crystal, space group, case, functional, result
Ir2YP2, P4/nmm, "(100) surface, thickness t = 6.1 Å", r2SCAN+D3(BJ)-ATM, work function φ 4.21 eV
Au4Tl2S3, Pmmn, "neutral Tl-site vacancy (V_Tl), 36-atom cell, chemical potentials of the pure elements", r²SCAN, formation energy 1.73 eV
Ni4YP2, P4_2/mnm, "(001) surface, thickness t = 5.3 Å", r²SCAN, work function φ 4.02 eV
C40 TaSi2, P6_422, "(11-20) surface, thickness t = 7.9 Å", r²SCAN, mean density of states in a window of roughly ±0.2 eV centred on EF 0.455 states/eV per atom